DFT results

free-standing HfO₂ slab (parent phase: monoclinic P21/c, orientation: (001), cation layers: 6), 2×1 cell, bare, doped with 1 Al for Hf and 1 interstitial H per 53 Å² cell, dopants in the middle layers; one-shot HSE06 on r2SCAN+rVV10 orbitals and geometries (remark: not checked against measurements; the k-mesh can miss a band edge); ionisation energy on the higher-vacuum-level side 8.17 eV; IP (surface with the lower vacuum level) 8.13 eV; EA (higher-vacuum-level surface) 2.78 eV; EA (lower-vacuum-level face) 2.73 eV; computed band-gap energy (counting any surface states) 5.4 eV
2×1-reconstructed Si(100) slab with both atoms of every dimer singly H-terminated, Mo atom (in C10H24MoN3; bonded to 3 N, and to Si of the surface) of the adsorbed product of the step Si-H* + Mo(NtBu)2(NMe2)2 → Si-Mo(NtBu)2(NMe2)* + HNMe2, coverage 0.85 per nm²; r2SCAN+rVV10 (remark: the product may have lower forms); shortest Mo–N bond length 1.75 Å; longest Mo–N bond 1.95 Å; length of the Mo-Si bond to the substrate 2.62 Å; height h above the top non-H atom of the adsorbate-free slab 2.7 Å
amorphous In-Ga-Zn oxide (In:Ga:Zn = 5:1:6), Ga atom (bonded to 5 O; 3.80 Å from the defect) at interstitial H (charge -1; as H on metal; nearest metals In at 2.1 Å, In at 2.2 Å, In at 2.2 Å, In at 2.9 Å and Zn at 2.9 Å); LAK on r2SCAN geometries (remark: such values missed their lab check; a learned potential made the glass; usually not the lowest form at this charge; the sign means little, as η is near 1); ⁷¹Ga NMR quadrupolar coupling parameter C_Q 13.3 MHz
isolated neutral Li–Pt atom pair, lowest electronic state found, the interaction energy over the bare nuclei's repulsion; scalar-relativistic r2SCAN (remark: not checked against measurements; lacks spin-orbit coupling, which matters here); screening function at an interatomic distance of 0.7 Å 0.0257; screening function at an interatomic distance of 0.8 Å 0.0175; screening function at an interatomic distance of 0.9 Å 0.0119; screening function at an interatomic distance of 1 Å 0.00794; screening function at an interatomic distance of 1.1 Å 0.00522; screening function at an interatomic distance of 1.2 Å 0.00335
α-quartz SiO2 (space group P3221), interstitial B, charge -1, C1 symmetry, local vibrational mode: the highest of 2, mainly a stretch of O-B; r2SCAN (remark: its lab check passed, but had no case like this); ¹¹B→¹⁰B isotope shift of the harmonic frequency for the defect's B atom 38.9 cm-1; Δω_harm (¹⁶O → ¹⁸O at an O site 1.31 Å from the defect B) -34.2 cm-1
bare TiSi₂ (C54) (001), tricarbonyl(2,3-dimethylbutadiene)ruthenium adsorbed, 1.57 nm² cell, gas at 10 Pa; transition-state theory on rev-vdW-DF2//r2SCAN+rVV10 (remark: not checked against measurements; the slab has a lower form); log10(equilibrium coverage) of the molecularly adsorbed species at 250 °C, as a fraction of sites and with reactions neglected 0.0
Al₃Sc (space group Pm3̄m), off-center substitutional Ir at the Sc site; PBEsol + defect scattering theory (remark: not checked against measurements); residual resistivity per atomic percent in the dilute limit 30.1 μΩ cm per at.%
GaN(0001)-(2×2):H with N adatoms, neutral Al atom on Ga's site, 1.05 nm² cell; HSE06-D3(BJ)//r2SCAN+rVV10 (remark: r2SCAN+rVV10 missed its lab check); segregation energy from the fifth atomic layer to the top atomic layer (a covered site) (negative if favourable) 0.42 eV; segregation energy from the fifth atomic layer to the top atomic layer (a site that bears an adatom) (negative if favourable) 0.22 eV; segregation energy from the fifth to the third atomic layer (negative if favorable) -0.02 eV
β-Si₃N₄, carbon at the silicon position (C_Si), charge -1, spin 1/2, about C1 symmetry, nucleus: N with 1 C at 1.44 Å and 2 Si at 1.75 to 1.76 Å, 1.44 Å from the atom with the most spin; HSE06 (remark: this charge is never the stable one); smallest-magnitude principal value of the ¹⁴N hyperfine tensor 1.35 MHz; intermediate-magnitude principal value of the ¹⁴N hyperfine tensor -6.81 MHz; principal ¹⁴N hyperfine coupling constant of largest magnitude -7.13 MHz; core spin-polarisation contribution to the ¹⁴N Fermi contact term -1.54 MHz
the gas-phase dissociative electron attachment e⁻ + ZnMeI → ZnMe⁻ + I; ωB97M-V//ωB97X-D3(BJ) (remark: not checked against measurements); thermodynamic threshold (T = 0 K) 2.61 eV
pristine Rh(111), N atom (bonded to 3 C, and to Rh of the surface) of intact adsorbed NMe3, coverage 1.01 per nm²; RPBE ΔSCF on r2SCAN+rVV10 geometries (remark: its lab check passed, but had no case like this); N 1s core-level binding energy (CLBE, Fermi-level reference, aligned to one measured peak) 400.13 eV
amorphous Ga-Zn oxide (Ga:Zn = 1:5), O atom (bonded to 1 Ga and 3 Zn; 3.53 Å from the defect) at an O vacancy holding two H (charge +2; as one H on metal and a hydroxyl; the missing O was bonded to 2 Ga and 1 Zn; nearest metals Ga at 1.4 Å, Zn at 1.9 Å, Ga at 2.3 Å, Zn at 3.6 Å and Zn at 3.6 Å); LAK on r2SCAN geometries (remark: such values missed their lab check; a learned potential made the glass; includes a lasting rearrangement of the glass); nuclear quadrupole coupling constant C_Q of ¹⁷O 1.42 MHz
the reaction CH2CHO* → CHCHO* + H* on Mo(321); harmonic transition-state theory on RPBE//rev-vdW-DF2; lg(k_fwd/s⁻¹) at 200 °C 8.6; lg(k_fwd/s⁻¹) at 300 °C 9.4; lg(k_fwd/s⁻¹) at 400 °C 10.0; log10 of the reverse rate constant in s⁻¹ at 300 °C, per site at unit coverages 4.1
gas-phase dissociative electron attachment e⁻ + GeMe3(SiCl3) → GeMe2(SiCl3)⁻ + CH3; ωB97M-V//ωB97X-D3(BJ) (remark: not checked against measurements); thermodynamic threshold (T = 0 K) 0.92 eV
SiC (space group F-43m), Si on C's site at the extrinsic stacking fault on (111), charge 0; PBEsol on r2SCAN geometries (remark: not checked against measurements); ΔE_seg (site adjacent to the fault plane, nearest position, negative = segregation favored) -0.037 eV
Re₂Al (space group I4/mmm), carbon at an interstitial site (Cᵢ); r2SCAN; relaxation volume in a 216-site supercell 5.7 Å³; shortest defect–Al distance 1.88 Å; Q_Bader(C), defect atom -1.71 e
Sc₅Si₃ (space group P6₃/mcm); RPBE//rev-vdW-DF2; heat of formation at 298 K from harmonic phonons -0.753 eV atom⁻¹
SrPd₂Si₂ (space group I4/mmm), r2SCAN structure; LAK + Boltzmann transport with a constant mean free path (remark: not checked against measurements); transverse ordinary magnetoresistance Δρ/ρ0 (three-axis mean, B × mean free path = 100 T·nm) 1.2 %; transverse ordinary magnetoresistance Δρ/ρ0 (three-axis mean, B × mean free path = 1000 T·nm) 33 %; orbital magnetoresistance with field parallel to current (average of three axes, B times mean free path = 100 T nm) 0.71 %; orbital magnetoresistance with field parallel to current (average of three axes, B times mean free path = 1000 T nm) 17 %
AlN (space group P63mc), I1 stacking fault on (0001), with 10×10²⁰ free electrons per cm³; HSE06 on r2SCAN geometries (remark: not checked against measurements; the cell has little or no gap); fault energy per unit area -13.8 mJ/m²
electron-induced loss of a singly charged oxygen cation from gas-phase MoO₂S leaving neutral MoOS and 2 free electrons; PBE0-D3(BJ)//ωB97X-D3(BJ) (remark: not checked against measurements); thermodynamic threshold (T = 0 K) 19.45 eV
indium zinc oxide (amorphous, 2 In per 1 Zn), In atom (neighbours O at 2.07, 2.18, 2.18, 2.20 and 2.57 Å; H at 1.92 Å; nearest metal In at 3.20 Å; 1.92 Å from the defect) at an O vacancy holding two H (charge +1; as two H on metals; the missing O was bonded to 2 In and 2 Zn; nearest metals Zn at 2.1 Å, In at 2.3 Å, In at 2.5 Å, In at 3.0 Å and Zn at 3.3 Å); HSE06 on r2SCAN geometries (remark: a learned potential made the glass; the structure isn't a minimum in HSE06; this method's Ga and In couplings were 30 to 70% too small in two measured radicals; the isotropic part lacks core polarization; this form is never the stable one in HSE06); isotropic hyperfine interaction with the indium-115 nucleus -145 MHz; weakest principal hyperfine coupling to the indium-115 nucleus -124 MHz; A_mid(¹¹⁵In) (hyperfine principal value of intermediate magnitude) -154 MHz; largest-magnitude principal value of the ¹¹⁵In hyperfine tensor -158 MHz
(0001) surface of fluorinated α-Al₂O₃, 15.3 F atoms/nm², ligand transfer F* + Ga(CH3)3 → CH3* + GaF(CH3)2, which hands CH3 to a top Al atom (originally bonded to 3 O and 3 F), 1.37 nm² cell; transition-state theory on ωB97M-V//r2SCAN+rVV10 (remark: r2SCAN+rVV10 missed its lab check on barriers; the products lie above the transition state); log10 of the surface reaction rate constant in s⁻¹ at 150 °C, from the adsorbed state -6.6; log10 of the surface reaction rate constant in s⁻¹ at 250 °C, from the adsorbed state -3.0; log10 of the surface reaction rate constant in s⁻¹ at 350 °C, from the adsorbed state -0.5
amorphous In-Ga-Zn oxide (In:Ga:Zn = 1:3:2), O atom (bonded to 2 Ga and 1 Zn at 1.82 to 2.00 Å) (the higher in coupling of 2 such), defect-free, quenched sample 1; r2SCAN with semicore states (remark: such values missed their lab check; a learned potential made the glass); nuclear quadrupole coupling constant C_Q of ¹⁷O 5.68 MHz
bixbyite In2O3 (space group Ia-3), C on O's site next to interstitial H, in its lowest form at each charge; r2SCAN (remark: not checked against measurements); (−1/+1) charge transition level above the VBM 1.67 eV; ∂(ε(+1/-1) − E_VBM)/∂P -5 meV/GPa; pressure coefficient of the (+1/-1) transition level relative to the conduction band, as depth below the CBM 38 meV/GPa
atomic Cl adsorbed on bare CoSi2(111), ending in a Si-Co-Si trilayer, coverage 0.91 per nm²; r2SCAN+rVV10; shortest Cl-Co bond length between adsorbate and surface 2.39 Å; shortest Cl-Si bond length between adsorbate and surface 2.16 Å
adsorbate-free TiN(100), ordered monolayer of the carboxylic acid C3H6O2 (R-COOH → RCOO* + ½ H2, R = ethyl), 4.48 molecules per nm², 2 per cell; rev-vdW-DF2 (remark: this kind of calculation missed its lab check; such changes were mostly too negative); Φ_coated − Φ_uncoated 0.11 eV
amorphous InGaZnO₄ generated with a cooling rate of 3 K/ps, O atom (bonded to 1 In, 2 Ga and 1 Zn; 3.76 Å from the defect) at an O vacancy holding one H (charge -1; as H on metal; the missing O was bonded to 3 Ga; nearest metals Ga at 1.9 Å, Ga at 2.4 Å, Ga at 2.5 Å, Ga at 2.7 Å and Zn at 3.4 Å); r2SCAN (remark: not checked against measurements; a learned potential made the glass; it may ionize in a larger cell; metals trap two of the electrons, and in HSE06 such forms are almost never as stable as charge +1; without the cell's charged background, about 0.2 eV higher per unit of positive charge; with the core hole its sign may differ); initial-state ΔBE(O 1s) vs. the O mean in the defect-free film 0.15 eV; ΔEB(O 1s, initial state) with respect to the same site in the defect-free cell -0.24 eV
OH⁻-induced Si–Si cleavage of SiH(OH)₂-SiH₃ in water (cluster model for Si), 3 further explicit waters, etchant at 1 mol/L, associative path; PBE0-D3(BJ)/SMD//B3LYP-D4 (remark: this method missed its lab check; the change with temperature is unreliable); log₁₀(k_TST/s⁻¹) per bond (80 °C, [etchant] = 1 M) 6.0
amorphous phase of In-Ga-Zn-O with 2:2:1 cation stoichiometry, O atom (bonded to 2 In and 1 Ga; 3.72 Å from the defect) at interstitial H (charge -1; as a hydroxyl; nearest metals In at 2.6 Å, In at 2.6 Å, In at 2.7 Å, Ga at 2.8 Å and In at 2.8 Å); HSE06 on r2SCAN geometries (remark: such values missed their lab check; a learned potential made the glass; it may ionize in a larger cell; metals trap two of the electrons, and in HSE06 such forms are almost never as stable as charge +1); nuclear quadrupole coupling constant C_Q of ¹⁷O 4.53 MHz
wz-GaN with a cation-site La concentration of 33.3%, (0001) film at +1% biaxial strain, one quasi-random Ga32La16N48 cell; PBEsol (remark: not checked against measurements); electromechanical coupling coefficient k_t² 4.6 %
P21/c monoclinic phase of ZrO₂ with Sr dopants on 3.12% of cation sites and W co-dopants on 3.12%, stress-free, one quasi-random Zr30SrWO64 cell; PBEsol (remark: not checked against measurements); computed band-gap energy (counting any defect levels) 2.4 eV
Sc₂MgGa₂ (space group P4/mbm), r2SCAN structure; LAK + Boltzmann transport with a constant relaxation time (remark: the same calculation in r2SCAN missed its lab check on Hall coefficients for a constant mean free path); ordinary low-field Hall coefficient RH for B ∥ a at 295 K (negative for electrons) 2.73 ×10⁻¹⁰ m³/C; low-field ordinary Hall coefficient RH at 295 K for B ∥ c -1.63 ×10⁻¹⁰ m³/C; direction-averaged ordinary low-field Hall coefficient RH at 295 K (negative for electrons) 1.28 ×10⁻¹⁰ m³/C